DFT results

At the r²SCAN level, ThFe2Al (Pmma) shows a magnetic moment of 0.00 μB per atom.
At the an optimally tuned hybrid (PBE-based) level, monoclinic SbS2 (C2/m, #12) shows a tuned share of exact exchange at short range of 20.9 % and a spread of the Wannier function that it's tuned on of 3.34 Å².
At the r²SCAN level, orthorhombic Hf-Zn compound Hf3Zn11 (Immm, #71) shows a density of 9.61 g/cm³, an energy above competing phases of 14 meV/atom, a cohesive energy of 2.73 eV/atom and a states at Fermi level of 0.41 per eV per atom.
At the r²SCAN level, the orthorhombic NiSO4 (111) surface (Cmcm, #63) shows a surface energy of 0.70 J/m².
At the r²SCAN level, CuCd2InS4 (Pmn21) shows an energy of the cheapest swap of two unlike atoms of 0.24 eV.
At the r²SCAN level, orthorhombic Fe-Ga-Al compound Fe6GaAl5 (Cmmm, #65) shows a formation energy of -0.23 eV per atom.
At the r2SCAN+rVV10 level, the monoclinic BiSb15Br48 (110) surface (Cm, #8) shows a surface energy of 0.17 J/m².
According to HSE06, tetragonal lutetium scandium vanadium oxide Lu15ScV16O64 (I-4m2, #119) has a theoretical band gap of 4.45 eV.
At the r2SCAN+rVV10 level, tetragonal Sr3SiO5 (I4/mcm, #140) shows a density of 4.90 g/cm³, an energy above competing phases of 6 meV/atom and a cohesive energy of 6.05 eV/atom.
At the r2SCAN+rVV10 level, tetragonal mercury cadmium sulfide HgCd3S4 (I-42m, #121) shows a bulk modulus of 63 GPa.
According to r²SCAN, the (010) surface of Rb2CrO4 (Pnma) (no spin) has a surface energy of 0.29 J/m².
According to derived from HSE06, and from the study of doping limits (r2SCAN, against HSE06's band edges), tetragonal titanium tin oxide Ti2SnO6 (P4_2/mnm, #136) has a span between the two doping limits of 2.03 eV.
At the r²SCAN level, W31Ru (Fm-3m) shows a density of 18.99 g/cm³, an energy above competing phases of 30 meV/atom, a cohesive energy of 7.89 eV/atom and a states at Fermi level of 0.52 per eV per atom.
At the r²SCAN level, orthorhombic gallium iridium oxide GaIrO4 (Cmmm, #65) shows a magnetic moment of 0.00 μB per atom.
According to r2SCAN+rVV10, Zn2GeSiN4 (P21) has a magnetic moment of 0.00 μB per atom.
According to optB86b-vdW, monoclinic AsS2 (C2, #5) has a density of 3.42 g/cm³ and an energy above competing phases of 3 meV/atom.